polar orthorhombic (Pca21) Hf0.5Zr0.5O2 with Al on 6.25% of the cation sites and Cl on 3.12% of the anion sites, stress-free, one quasi-random Hf15Zr15Al2O62Cl2 cell, single domain, axis 1 the long one and 3 along the polarization as counted from fluorite
functional: DFT-r2SCAN
remark: not checked against measurements
elastic constant C11: 256 GPa
elastic constant C22: 370 GPa
elastic constant C33: 368 GPa
elastic constant C23: 119 GPa
elastic constant C13: 61 GPa
elastic constant C12: 100 GPa

polar orthorhombic (Pca21) Hf₀.₅Zr₀.₅O₂ with Ti on 12.5% of the cation sites, Hf₁₄Zr₁₄Ti₄O₆₄ SQS (one configuration), (111) film, in-plane strain -2% biaxial, single domain, long axis labelled 1, polarization axis labelled 3 with its sense taken from the fluorite parent
functional: r2SCAN+rVV10
remark: not checked against measurements
elastic constant C11: 416 GPa
elastic constant C22: 408 GPa
elastic constant C33: 385 GPa
elastic constant C23: 133 GPa
elastic constant C13: 121 GPa
elastic constant C12: 168 GPa

polar Pca2₁ Hf₀.₅Zr₀.₅O₂ with cation-site fractions of 6.25% Ba and 12.5% Nb, cell and ions relaxed to zero stress, single Hf₁₃Zr₁₃Nb₄Ba₂O₆₄ SQS cell, single-domain state, 1 along the long axis, 3 along P measured from the fluorite phase
functional: DFT-PBEsol
remark: not checked against measurements
elastic constant C11: 304 GPa
elastic constant C22: 324 GPa
elastic constant C33: 313 GPa
elastic constant C23: 109 GPa
elastic constant C13: 91 GPa
elastic constant C12: 120 GPa

polar Pca2₁ Hf₀.₅Zr₀.₅O₂ with cation-site fractions of 12.5% Sc and 6.25% Mo, cell and ions relaxed to zero stress, single Hf₁₃Zr₁₃Sc₄Mo₂O₆₄ SQS cell, single-domain state, 1 along the long axis, 3 along P measured from the fluorite phase
functional: DFT-r2SCAN
remark: not checked against measurements
elastic constant C11: 283 GPa
elastic constant C22: 360 GPa
elastic constant C33: 365 GPa
elastic constant C23: 111 GPa
elastic constant C13: 72 GPa
elastic constant C12: 101 GPa

polar Pca2₁ HfO₂ with cation-site fractions of 3.12% Y and 3.12% V, cell and ions relaxed to zero stress, single Hf₃₀YVO₆₄ SQS cell, single-domain state, 1 along the long axis, 3 along P measured from the fluorite phase
functional: DFT-HSE06
remark: not checked against measurements
elastic constant C11: 300 GPa
elastic constant C22: 397 GPa
elastic constant C33: 391 GPa
elastic constant C23: 125 GPa
elastic constant C13: 82 GPa
elastic constant C12: 115 GPa

polar orthorhombic (Pca21) ZrO2 with Sr on 3.12% of the cation sites and Nb on 6.25% of the cation sites, stress-free, one quasi-random Zr29Nb2SrO64 cell, single domain, axis 1 the long one and 3 along the polarization as counted from fluorite
functional: DFT (LDA)
remark: not checked against measurements
elastic constant C11: 384 GPa
elastic constant C22: 379 GPa
elastic constant C33: 354 GPa
elastic constant C23: 129 GPa
elastic constant C13: 123 GPa
elastic constant C12: 160 GPa

vacancy-compensated Nd-doped Pca2₁ ZrO₂, Nd on 6.25% of cation sites and vacancies on 1.56% of O sites, Zr₃₀Nd₂O₆₃ SQS (one configuration), (001) film, in-plane strain 0% biaxial, single domain, long axis labelled 1, polarization axis labelled 3 with its sense taken from the fluorite parent
functional: DFT-r2SCAN
remark: not checked against measurements
elastic constant C11: 325 GPa
elastic constant C22: 360 GPa
elastic constant C33: 360 GPa
elastic constant C23: 120 GPa
elastic constant C13: 100 GPa
elastic constant C12: 127 GPa

polar Pca2₁ Hf₀.₅Zr₀.₅O₂ with cation-site fractions of 6.25% Sr and 12.5% Ta, cell and ions relaxed to zero stress, single Hf₁₃Zr₁₃Ta₄Sr₂O₆₄ SQS cell, single-domain state, 1 along the long axis, 3 along P measured from the fluorite phase
functional: DFT-PBEsol
remark: not checked against measurements
elastic constant C11: 323 GPa
elastic constant C22: 361 GPa
elastic constant C33: 371 GPa
elastic constant C23: 129 GPa
elastic constant C13: 110 GPa
elastic constant C12: 132 GPa